DFT results

According to r²SCAN+U, FeAg4F8 (space group C2/m, no. 12) has an average QTAIM charge of Ag of 0.92 e, an average QTAIM charge of Fe of 2.11 e and an average QTAIM charge of F of -0.72 e.
At the DFT (r2SCAN) level, FeCrLaP2 (space group I-4m2, no. 119) shows a plasma frequency of 2.70 eV, a Fermi velocity v_F (rms) of 4.17 ×10⁵ m/s, a ρ_0 × λ of 31.3 ×10⁻¹⁶ Ω m², a smallest principal plasma frequency of 2.13 eV, a maximum plasma frequency of 2.94 eV and a ρλ product along the best axis of 27.1 ×10⁻¹⁶ Ω m².
According to r²SCAN+rVV10, Na2CdSnSe2S2 (space group C2) has a formation energy of -0.91 eV atom⁻¹.
According to DFT (r2SCAN), In2Mg4Sr3 (space group C2/m, no. 12) has an unscreened Drude plasma energy of 3.09 eV, an unscreened plasma energy (minimum over polarisation directions) of 2.58 eV, an energy of the lowest plasmon mode of 10.32 eV, a quasi-static Q_LSPR (−ε_1/ε_2) at 633 nm of 0.84, an absorptance averaged over the solar spectrum in the opaque limit of 36 % and a VLT (10 nm film) of 44 %.
At the hybrid DFT (HSE06) level, C5H5BBrNO2 (space group P21/c, no. 14) shows a calculated minimum direct energy gap of 4.51 eV and a calculated energy gap including spin-orbit interaction of 4.50 eV.
At the r²SCAN+rVV10 level, C12H10O2 (space group P-1, no. 2) shows an energy spacing of the two uppermost valence bands of 0.18 eV.
According to DFT (r2SCAN), Zn7Ti6 (space group R-3m, no. 166) has a ρ × λ (worst axis) of 54.2 ×10⁻¹⁶ Ω m².
According to DFT (r2SCAN), SnInCa (space group P21/c, no. 14) has a formation energy of -0.50 eV atom⁻¹.
According to DFT (r2SCAN), Ru2CrMg (space group P4/mmm, no. 123) has a principal EFG component V_zz at the Mg site of 0.31 ×10²¹ V/m², an EFG asymmetry parameter η at the Mg site of 0.00, an unsigned quadrupole coupling constant (QCC) of Mg of 1.49 MHz, a highest zero-field quadrupole resonance frequency of the Mg nuclei of 0.446 MHz, a principal EFG component V_zz at the Cr site of 0.73 ×10²¹ V/m² and an EFG asymmetry parameter η at the Cr site of 0.00.
At the r²SCAN with spin–orbit coupling level, Rb2NaAl2P3O12 (space group P21/c, no. 14) shows a spin splitting of the valence band of 0.00 meV, a valence-band linear Rashba/Dresselhaus spin-splitting coefficient of 0.00 eV Å, a spin-splitting energy ΔE (CB) of 0.00 meV and a k-linear conduction-band spin-splitting coefficient of 0.00 eV Å.
At the DFT (r2SCAN) level, La3Al4 (space group Immm) shows a plasma frequency of 2.05 eV, a Fermi velocity v_F (rms) of 2.78 ×10⁵ m/s, a ρ_0 × λ of 35.2 ×10⁻¹⁶ Ω m², a smallest principal plasma frequency of 1.46 eV, a maximum plasma frequency of 2.79 eV and a ρλ product along the best axis of 19.3 ×10⁻¹⁶ Ω m².
According to DFT (r2SCAN), Co5YP2 (space group Immm, no. 71) has a calculated band-gap energy of 0.00 eV.